formula  space group  system  functional  remark  result
BaSrCaFeO₆  F-43m, no. 216  -  DFT (r2SCAN)  -  lowest optical-branch frequency at the BZ center (negative for an imaginary mode) -31.95 cm^-1
LaSnO  P4/nmm  -  hybrid DFT (HSE06)  -  average volume per atom 23.3 Å³/atom
cubic perovskite barium metasilicate  -  -  rigid-ion Morse (force field)  -  lowest optical-branch frequency at the BZ center (negative for an imaginary mode) -219.4 cm^-1
ordered ZnS₀.₅Se₀.₂₅Te₀.₂₅  Pm, no. 6  -1.6% axial strain in the [100] direction  Stillinger-Weber (force field)  -  strain energy per atom 1.927 meV atom⁻¹; uniaxial stress (tension positive) -1.680 GPa
Y₃ScO  Pm-3m, no. 221  -  BEEF-vdW  without LO-TO splitting  highest Γ-point phonon frequency 302 cm^-1
CoAlSi  P2₁/m, no. 11  -  DFT-PBEsol  -  average volume per atom 13.3 Å³/atom
aluminum monoxycarbide (Al₂CO)  P-4m2, no. 115  (001)-plane biaxial strain: +1%  DFT (r2SCAN)  -  εzz (z normal to the (001) plane) -1.427 %
Mg3ZnO4  R-3m  -1.5% uniaxial strain along [0001]  DD-r²SCANH  -  calculated band gap 6.87 eV
NaLiCdTiO₄  I-4, no. 82  -  RPA@r²SCAN  -  E_f -2.29 eV atom⁻¹
SrPtAl₃  I4mm, no. 107  -  DFT-PBEsol  -  lowest optical-branch frequency at the BZ center (negative for an imaginary mode) 93.80 cm^-1; phonon resistivity ρph perpendicular to c at T = 300 K 14.38 μΩ-cm; 300 K lattice-scattering resistivity along c 16.13 μΩ-cm; electron-phonon coupling strength λ 0.376; 300 K electron mean free path 9.206 nm
TaRh  P4/mmm  -  PET-OMAD-S (machine-learned potential)  -  C44 95.73 GPa; Voigt-Reuss-Hill Poisson ratio ν_VRH 0.345; longitudinal sound velocity vl (polycrystalline) 4.728 km s⁻¹; transverse elastic wave velocity in the polycrystal 2.299 km s⁻¹; Debye temperature (elastic) 309.3 K
CoAlGe  P4/nmm, no. 129  -  DFT (r2SCAN)  -  E_f -0.27 eV atom⁻¹